DFT results

| Crystal | Space group | System | Functional | Remark | Result |
|---|---|---|---|---|---|
| B27 TiSi | - | r²SCAN geometry, b < c < a setting | DFT (PBEsol) | - | ballistic-limit conductance per cross-sectional area, current crossing the (001) plane 0.243 ×10¹⁵ S/m²; ballistic-limit conductance per cross-sectional area, current crossing the (100) plane 0.246 ×10¹⁵ S/m²; ballistic-limit conductance per cross-sectional area, current crossing the (010) plane 0.258 ×10¹⁵ S/m²; ballistic-limit conductance per cross-sectional area, current crossing the (110) plane 0.253 ×10¹⁵ S/m²; ballistic-limit conductance per cross-sectional area, current crossing the (101) plane 0.251 ×10¹⁵ S/m²; ballistic-limit conductance per cross-sectional area, current crossing the (011) plane 0.257 ×10¹⁵ S/m² |
| B2 LaAg | - | r²SCAN geometry | DFT (PBEsol) | the lattice has imaginary phonons at 295 K in one or more functionals | ballistic-limit conductance per cross-sectional area, current crossing the (001) plane 0.643 ×10¹⁵ S/m²; ballistic-limit conductance per cross-sectional area, current crossing the (110) plane 0.687 ×10¹⁵ S/m²; ballistic-limit conductance per cross-sectional area, current crossing the (111) plane 0.712 ×10¹⁵ S/m² |
| B32 LiZn | - | - | DFT (PBEsol) | not checked against measurements | ballistic-limit conductance per cross-sectional area, current crossing the (001) plane 0.905 ×10¹⁵ S/m²; ballistic-limit conductance per cross-sectional area, current crossing the (110) plane 0.879 ×10¹⁵ S/m²; ballistic-limit conductance per cross-sectional area, current crossing the (111) plane 0.906 ×10¹⁵ S/m²; ⟨G/A⟩ in the ballistic limit, averaged over all plane normals 0.896 ×10¹⁵ S/m² |
| LaIrSi-type BaPtAs | - | r²SCAN geometry | DFT (r2SCAN) | without dispersion, so weakly bound layers or chains may lie too far apart | ballistic-limit conductance per cross-sectional area, current crossing the (001) plane 0.108 ×10¹⁵ S/m²; ballistic-limit conductance per cross-sectional area, current crossing the (110) plane 0.108 ×10¹⁵ S/m²; ballistic-limit conductance per cross-sectional area, current crossing the (111) plane 0.109 ×10¹⁵ S/m² |
| HfGa | Pbcm | structure relaxed with r2SCAN, axes chosen so that a > b > c | hybrid DFT (HSE06) | - | ballistic-limit conductance per cross-sectional area, current crossing the (111) plane 0.282 ×10¹⁵ S/m² |
| LuNi2Ge2 | I4/mmm | - | r²SCAN + spin-orbit coupling | not checked against measurements | ballistic-limit conductance per cross-sectional area, current crossing the (001) plane 0.765 ×10¹⁵ S/m²; ballistic-limit conductance per cross-sectional area, current crossing the (100) plane 0.639 ×10¹⁵ S/m²; ballistic-limit conductance per cross-sectional area, current crossing the (110) plane 0.619 ×10¹⁵ S/m²; ballistic-limit conductance per cross-sectional area, current crossing the (101) plane 0.680 ×10¹⁵ S/m²; ballistic-limit conductance per cross-sectional area, current crossing the (111) plane 0.643 ×10¹⁵ S/m²; ⟨G/A⟩ in the ballistic limit, averaged over all plane normals 0.695 ×10¹⁵ S/m² |
| CsCl-type RuGa | - | - | RPBE | not checked against measurements | ballistic-limit conductance per cross-sectional area, current crossing the (001) plane 1.22 ×10¹⁵ S/m²; ballistic-limit conductance per cross-sectional area, current crossing the (110) plane 1.28 ×10¹⁵ S/m²; ballistic-limit conductance per cross-sectional area, current crossing the (111) plane 1.29 ×10¹⁵ S/m²; ⟨G/A⟩ in the ballistic limit, averaged over all plane normals 1.27 ×10¹⁵ S/m² |
| Zr2Al | I4/mcm | - | hybrid DFT (HSE06) | not checked against measurements | ballistic-limit conductance per cross-sectional area, current crossing the (001) plane 0.598 ×10¹⁵ S/m²; ballistic-limit conductance per cross-sectional area, current crossing the (100) plane 0.451 ×10¹⁵ S/m²; ballistic-limit conductance per cross-sectional area, current crossing the (110) plane 0.451 ×10¹⁵ S/m²; ballistic-limit conductance per cross-sectional area, current crossing the (101) plane 0.608 ×10¹⁵ S/m²; ballistic-limit conductance per cross-sectional area, current crossing the (111) plane 0.575 ×10¹⁵ S/m²; ⟨G/A⟩ in the ballistic limit, averaged over all plane normals 0.538 ×10¹⁵ S/m² |
| Sr | Im-3m | r2SCAN structure | r²SCAN + spin-orbit coupling | - | ballistic-limit conductance per cross-sectional area, current crossing the (001) plane 0.287 ×10¹⁵ S/m²; ballistic-limit conductance per cross-sectional area, current crossing the (110) plane 0.275 ×10¹⁵ S/m²; ballistic-limit conductance per cross-sectional area, current crossing the (111) plane 0.274 ×10¹⁵ S/m² |
| ZrSi2-type LuGe2 | - | DFT-r2SCAN optimised structure, c0 < a0 < b0 | LAK | - | ballistic-limit conductance per cross-sectional area, current crossing the (111) plane 0.630 ×10¹⁵ S/m² |
| Y3Os | Pnma | DFT-r2SCAN optimised structure, c0 < a0 < b0 | DFT (r2SCAN) | - | ballistic-limit conductance per cross-sectional area, current crossing the (111) plane 0.234 ×10¹⁵ S/m² |
| epsilon-TaN | P-62m | r²SCAN geometry | DFT (r2SCAN) | - | ballistic-limit conductance per cross-sectional area, current crossing the (0001) plane 0.175 ×10¹⁵ S/m²; ballistic-limit conductance per cross-sectional area, current crossing the (10-10) plane 0.196 ×10¹⁵ S/m²; ballistic-limit conductance per cross-sectional area, current crossing the (11-20) plane 0.206 ×10¹⁵ S/m²; ballistic-limit conductance per cross-sectional area, current crossing the (10-11) plane 0.202 ×10¹⁵ S/m² |
| Zr5GaSn3 | P6_3/mcm | r²SCAN geometry | hybrid DFT (HSE06) | - | ballistic-limit conductance per cross-sectional area, current crossing the (0001) plane 0.456 ×10¹⁵ S/m²; ballistic-limit conductance per cross-sectional area, current crossing the (10-10) plane 0.239 ×10¹⁵ S/m²; ballistic-limit conductance per cross-sectional area, current crossing the (11-20) plane 0.242 ×10¹⁵ S/m²; ballistic-limit conductance per cross-sectional area, current crossing the (10-11) plane 0.403 ×10¹⁵ S/m² |
| Lu3Cu4Ge4 | Immm | structure optimized with r2SCAN, axes chosen so that c > b > a | DFT (r2SCAN) | - | ballistic-limit conductance per cross-sectional area, current crossing the (111) plane 0.290 ×10¹⁵ S/m² |
| PdSbTe | P2_13 | r²SCAN geometry | DFT (r2SCAN) | - | ballistic-limit conductance per cross-sectional area, current crossing the (001) plane 0.390 ×10¹⁵ S/m²; ballistic-limit conductance per cross-sectional area, current crossing the (110) plane 0.354 ×10¹⁵ S/m²; ballistic-limit conductance per cross-sectional area, current crossing the (111) plane 0.361 ×10¹⁵ S/m² |
| BaMg4Si3 | P4/mmm | r²SCAN geometry | LAK | its Fermi surface is small, so slight doping could change this greatly | ballistic-limit conductance per cross-sectional area, current crossing the (001) plane 0.0252 ×10¹⁵ S/m²; ballistic-limit conductance per cross-sectional area, current crossing the (100) plane 0.0351 ×10¹⁵ S/m²; ballistic-limit conductance per cross-sectional area, current crossing the (110) plane 0.0380 ×10¹⁵ S/m²; ballistic-limit conductance per cross-sectional area, current crossing the (101) plane 0.0352 ×10¹⁵ S/m²; ballistic-limit conductance per cross-sectional area, current crossing the (111) plane 0.0369 ×10¹⁵ S/m² |
| CuCo2S4 | Fd-3m | r²SCAN geometry | LAK | - | ballistic-limit conductance per cross-sectional area, current crossing the (001) plane 0.367 ×10¹⁵ S/m²; ballistic-limit conductance per cross-sectional area, current crossing the (110) plane 0.368 ×10¹⁵ S/m²; ballistic-limit conductance per cross-sectional area, current crossing the (111) plane 0.369 ×10¹⁵ S/m² |
| TaMoN | P4/nmm | - | hybrid DFT (HSE06) | not checked against measurements; the lattice has imaginary phonons at 295 K in one or more functionals | ballistic-limit conductance per cross-sectional area, current crossing the (001) plane 0.194 ×10¹⁵ S/m²; ballistic-limit conductance per cross-sectional area, current crossing the (100) plane 0.723 ×10¹⁵ S/m²; ballistic-limit conductance per cross-sectional area, current crossing the (110) plane 0.632 ×10¹⁵ S/m²; ballistic-limit conductance per cross-sectional area, current crossing the (101) plane 0.674 ×10¹⁵ S/m²; ballistic-limit conductance per cross-sectional area, current crossing the (111) plane 0.614 ×10¹⁵ S/m²; ⟨G/A⟩ in the ballistic limit, averaged over all plane normals 0.552 ×10¹⁵ S/m² |
| Y3Cu4Sn4 | Immm | r2SCAN structure, axes a < b < c | hybrid DFT (HSE06) | - | ballistic-limit conductance per cross-sectional area, current crossing the (111) plane 0.258 ×10¹⁵ S/m² |
| Hf5Pd9P7 | Amm2 | r2SCAN structure, axes a < c < b | r²SCAN + spin-orbit coupling | - | ballistic-limit conductance per cross-sectional area, current crossing the (001) plane 0.142 ×10¹⁵ S/m²; ballistic-limit conductance per cross-sectional area, current crossing the (100) plane 0.135 ×10¹⁵ S/m²; ballistic-limit conductance per cross-sectional area, current crossing the (010) plane 0.0830 ×10¹⁵ S/m²; ballistic-limit conductance per cross-sectional area, current crossing the (110) plane 0.135 ×10¹⁵ S/m²; ballistic-limit conductance per cross-sectional area, current crossing the (101) plane 0.150 ×10¹⁵ S/m²; ballistic-limit conductance per cross-sectional area, current crossing the (011) plane 0.141 ×10¹⁵ S/m² |
| Ni3Sn2 | Pnma | r2SCAN structure, axes b < a < c | r²SCAN + spin-orbit coupling | - | ballistic-limit conductance per cross-sectional area, current crossing the (001) plane 0.402 ×10¹⁵ S/m²; ballistic-limit conductance per cross-sectional area, current crossing the (100) plane 0.637 ×10¹⁵ S/m²; ballistic-limit conductance per cross-sectional area, current crossing the (010) plane 0.477 ×10¹⁵ S/m²; ballistic-limit conductance per cross-sectional area, current crossing the (110) plane 0.515 ×10¹⁵ S/m²; ballistic-limit conductance per cross-sectional area, current crossing the (101) plane 0.553 ×10¹⁵ S/m²; ballistic-limit conductance per cross-sectional area, current crossing the (011) plane 0.453 ×10¹⁵ S/m² |
| D023 Al3Zr | - | r²SCAN geometry | DFT (PBEsol) | - | ballistic-limit conductance per cross-sectional area, current crossing the (001) plane 0.292 ×10¹⁵ S/m²; ballistic-limit conductance per cross-sectional area, current crossing the (100) plane 0.436 ×10¹⁵ S/m²; ballistic-limit conductance per cross-sectional area, current crossing the (110) plane 0.434 ×10¹⁵ S/m²; ballistic-limit conductance per cross-sectional area, current crossing the (101) plane 0.433 ×10¹⁵ S/m²; ballistic-limit conductance per cross-sectional area, current crossing the (111) plane 0.430 ×10¹⁵ S/m² |
| rocksalt NbC | - | - | hybrid DFT (HSE06) | not checked against measurements | ballistic-limit conductance per cross-sectional area, current crossing the (001) plane 0.915 ×10¹⁵ S/m²; ballistic-limit conductance per cross-sectional area, current crossing the (110) plane 1.05 ×10¹⁵ S/m²; ballistic-limit conductance per cross-sectional area, current crossing the (111) plane 1.10 ×10¹⁵ S/m²; ⟨G/A⟩ in the ballistic limit, averaged over all plane normals 1.04 ×10¹⁵ S/m² |
| Ti6O | P-31c | r²SCAN geometry | LAK | - | ballistic-limit conductance per cross-sectional area, current crossing the (0001) plane 0.335 ×10¹⁵ S/m²; ballistic-limit conductance per cross-sectional area, current crossing the (10-10) plane 0.310 ×10¹⁵ S/m²; ballistic-limit conductance per cross-sectional area, current crossing the (11-20) plane 0.311 ×10¹⁵ S/m²; ballistic-limit conductance per cross-sectional area, current crossing the (10-11) plane 0.311 ×10¹⁵ S/m² |
| LiPdIn2 | Fm-3m | - | r²SCAN + spin-orbit coupling | not checked against measurements | ballistic-limit conductance per cross-sectional area, current crossing the (001) plane 0.594 ×10¹⁵ S/m²; ballistic-limit conductance per cross-sectional area, current crossing the (110) plane 0.604 ×10¹⁵ S/m²; ballistic-limit conductance per cross-sectional area, current crossing the (111) plane 0.630 ×10¹⁵ S/m²; ⟨G/A⟩ in the ballistic limit, averaged over all plane normals 0.610 ×10¹⁵ S/m² |
| PdSn | Pnma | r2SCAN structure, axes b < a < c | DFT (PBEsol) | - | ballistic-limit conductance per cross-sectional area, current crossing the (111) plane 0.470 ×10¹⁵ S/m² |
| B32 LiGa | - | r²SCAN geometry | LAK | - | ballistic-limit conductance per cross-sectional area, current crossing the (001) plane 0.117 ×10¹⁵ S/m²; ballistic-limit conductance per cross-sectional area, current crossing the (110) plane 0.116 ×10¹⁵ S/m²; ballistic-limit conductance per cross-sectional area, current crossing the (111) plane 0.115 ×10¹⁵ S/m² |
| ScNi4Sn | F-43m | r²SCAN geometry | LAK | - | ballistic-limit conductance per cross-sectional area, current crossing the (001) plane 0.492 ×10¹⁵ S/m²; ballistic-limit conductance per cross-sectional area, current crossing the (110) plane 0.523 ×10¹⁵ S/m²; ballistic-limit conductance per cross-sectional area, current crossing the (111) plane 0.535 ×10¹⁵ S/m² |
| Zr5AgSb3 | P6_3/mcm | r²SCAN geometry | r²SCAN + spin-orbit coupling | - | ballistic-limit conductance per cross-sectional area, current crossing the (0001) plane 0.390 ×10¹⁵ S/m²; ballistic-limit conductance per cross-sectional area, current crossing the (10-10) plane 0.206 ×10¹⁵ S/m²; ballistic-limit conductance per cross-sectional area, current crossing the (11-20) plane 0.208 ×10¹⁵ S/m²; ballistic-limit conductance per cross-sectional area, current crossing the (10-11) plane 0.344 ×10¹⁵ S/m² |
| CuZr2S4 | Fd-3m | r2SCAN structure | LAK | - | ballistic-limit conductance per cross-sectional area, current crossing the (001) plane 0.318 ×10¹⁵ S/m²; ballistic-limit conductance per cross-sectional area, current crossing the (110) plane 0.341 ×10¹⁵ S/m²; ballistic-limit conductance per cross-sectional area, current crossing the (111) plane 0.351 ×10¹⁵ S/m² |
| La2Ni5C3 | P4/mbm | r2SCAN structure | DFT (r2SCAN) | - | ballistic-limit conductance per cross-sectional area, current crossing the (001) plane 0.0953 ×10¹⁵ S/m²; ballistic-limit conductance per cross-sectional area, current crossing the (100) plane 0.0963 ×10¹⁵ S/m²; ballistic-limit conductance per cross-sectional area, current crossing the (110) plane 0.0899 ×10¹⁵ S/m²; ballistic-limit conductance per cross-sectional area, current crossing the (101) plane 0.0982 ×10¹⁵ S/m²; ballistic-limit conductance per cross-sectional area, current crossing the (111) plane 0.0984 ×10¹⁵ S/m² |
| Na3B20 | Cmmm | DFT-r2SCAN optimised structure, c0 < a0 < b0 | DFT (r2SCAN) | - | ballistic-limit conductance per cross-sectional area, current crossing the (001) plane 0.145 ×10¹⁵ S/m²; ballistic-limit conductance per cross-sectional area, current crossing the (100) plane 0.271 ×10¹⁵ S/m²; ballistic-limit conductance per cross-sectional area, current crossing the (010) plane 0.151 ×10¹⁵ S/m²; ballistic-limit conductance per cross-sectional area, current crossing the (110) plane 0.260 ×10¹⁵ S/m²; ballistic-limit conductance per cross-sectional area, current crossing the (101) plane 0.233 ×10¹⁵ S/m²; ballistic-limit conductance per cross-sectional area, current crossing the (011) plane 0.151 ×10¹⁵ S/m² |